NbWReS₆ (space group #11), scheme: MBD-FI, parts: layers by HSE06+MBD-FI (on r2SCAN's structures) => HSE06+MBD-FI exfoliation energy 17.9 meV/Å^2